formula & symmetry & case & theory & remark & result \\
\hline
clean (0001) surface of β-Si3N4 & - & Si atom (in F3Si; bonded to 3 F, and to N of the surface) of reacted SiF4 (split into F3Si (on N and Si) and F (on Si)), coverage 0.67 per nm² & r²SCAN+rVV10 & the surface is metastable, as it has a lower form; other products may be lower & shortest bond length Si-F 1.55 Å; longest bond length Si-F 1.68 Å; bond length Si-N (to the surface) 1.67 Å; height above the adsorbate-free surface's top heavy atom 1.2 Å \\
zinc blende ZnS with Cd on 25% of the cation sites & - & stress-free, one quasi-random Zn36Cd12S48 cell & PBEsol & not checked against measurements & energy relative to the wurtzite phase -2.6 meV per formula unit \\
non-polar orthorhombic (Pbcn) Hf0.5Zr0.5O2 with S on 1.56% of the anion sites & - & stress-free, one quasi-random Hf16Zr16O63S cell & HSE06 on r²SCAN+rVV10 geometries & not checked against measurements & highest filled level relative to the polar Pca21 phase's (aligned at the anions) -0.37 eV; lowest empty level relative to the polar Pca21 phase's (aligned at the anions) 0.13 eV \\
solid Ti(C15H39N4Si3)(NHtBu) (C15H39N4Si3 has SMILES C[Si](C)(C)[N-]CCN(CC[N-][Si](C)(C)C)CC[N-][Si](C)(C)C) & - & molecular crystal, space group Cc, 2 formula units per primitive cell, hypothetical packing copied from the Zr analogue, an ordered model of a disordered crystal & rev-vdW-DF2 & - & mean Ti-N bond length 2.078 Å; shortest intermolecular H-H contact 2.08 Å; shortest intermolecular C-H contact 2.79 Å; shortest intermolecular C-C contact 3.56 Å \\
a Si dangling bond (backed by two Si and one Ge) near the interface of HfO2/SiO2 on Si0.75Ge0.25(001) strained to Si & - & 0.4 Å into the Si0.75Ge0.25 from interface 1, the upper (001) face of Si0.75Ge0.25 against SiO2, total charge -1, reaction: Si-H + H in a bond of the channel → bare Si + H2 & r²SCAN + harmonic transition-state theory & one path at one site in one model; the bonds that change differ from those named; only H's modes are counted; no tunnelling; the same calculation in HSE06 missed its lab check & kinetic isotope effect on the forward rate, hydrogen over deuterium (at 125 °C) 3.3; kinetic isotope effect on the forward rate, hydrogen over deuterium (at 400 °C) 2.1; kinetic isotope effect on the reverse rate, hydrogen over deuterium (at 125 °C) 3.8; kinetic isotope effect on the reverse rate, hydrogen over deuterium (at 400 °C) 2.6 \\
Si2N2O & Cmc21 & Co_Si, charge +1, spin 3, about C1 symmetry, nucleus: Co with 1 O at 1.74 Å and 3 N at 1.80 to 1.91 Å, part of the defect and with the most spin & PBEsol on HSE06 geometries & not a gapped ground state in this method & net spin on the atom (in its Voronoi cell) 2.941 electrons \\
one carbon atom introduced into the amorphous WN structure & - & in one cell, at the highest saddle of the easiest endless path, with nearby atoms N 1.81, W 2.02, W 2.06, W 2.08, W 2.14, W 2.28 Å away, without zero-point energy & PBEsol on rescaled r²SCAN geometries & not checked against measurements; a most stable site has a host atom moved to another place, and a lower one may have been missed; an unconverged hop may be higher; for H in metallic glasses such barriers are mostly above the measured ones; a learned potential made the glass & activation energy of diffusion 3.22 eV \\
the reaction CH* → C* + H* on Sc/Si-terminated ScSi(010) (axes c < a < b) & - & - & rev-vdW-DF2 & - & C-H distance in the transition state (breaking bond) 1.84 Å; magnitude of the transition state's imaginary frequency (rigid slab) 817 cm-1; net Bader charge on the adsorbate in the transition state -2.27 e; zero-point correction to the forward barrier -0.12 eV \\
bare W(110) & - & C atom (in C2H6N; bonded to 3 H and N; one of 2 alike) of the adsorbed product of the step Ta(NMe2)5 → Ta(NMe2)4* + NMe2*, coverage 0.88 per nm² & RPBE ΔSCF on r²SCAN+rVV10 geometries & its lab check passed, but had no case like this; the product may have lower forms & core-level C 1s binding energy (from the Fermi level, calibrated to one measured line) 285.52 eV \\
ZrHfO4 & Pc & La_Zr-La_Zr, polar orthorhombic phase, Hf and Zr in alternate (001) planes, charge -1, spin 1/2, about C1 symmetry, nucleus: Hf with 7 O at 1.98 to 2.30 Å, 3.97 Å from the atom with the most spin & DD-PBE0 on HSE06 geometries & this charge is never the stable one; the isotropic part lacks core polarization & isotropic ¹⁷⁷Hf hyperfine coupling a 14.5 MHz; axial ¹⁷⁷Hf hyperfine coupling b (A∥ = a + 2b) 5.00 MHz \\
GaN(10-10) (bare) & - & band of the rock of CH3 bonded to Si (the 3rd highest in wavenumber of 3 such; one mode per cell) at the reacting site after the step SiMe3(NMe2) → SiMe3* + NMe2*, 1.0 nm² cell & PBEsol & the product may have lower forms & harmonic wavenumber 626 cm-1 \\
subsurface interstitial N under the ferromagnetic Co(0001) surface & - & the most weakly bound atom of an adsorbed layer of 4.2 N atoms/nm² (2 per cell), with the others left on the surface, most stable site 2.15 to 4.3 Å deep & r²SCAN+rVV10 on rescaled rev-vdW-DF2 geometries & the same calculation in rev-vdW-DF2 missed its lab check on pure metals & energy relative to N on the surface 0.86 eV \\